First-principles data

low-density non-crystalline InGaZnO4 (mass density 5.24 g/cm³), O atom (neighbours Ga at 1.93 Å (which has 4 O), Ga at 1.96 Å (4 O), Zn at 2.14 Å (4 O), In at 2.41 Å (5 O); 3.15 Å from the defect) at an O vacancy holding two H (charge 0; as two H on metals; the missing O was bonded to 2 In and 2 Zn; nearest metals Zn at 2.1 Å, In at 2.2 Å, Zn at 2.6 Å, In at 3.2 Å and Ga at 3.4 Å) / DFT-r2SCAN (remark: such values missed their lab check; a learned potential made the glass; includes a lasting rearrangement of the glass) / ¹⁷O quadrupolar coupling constant C_Q -2.67 MHz / electric field gradient asymmetry parameter 0.66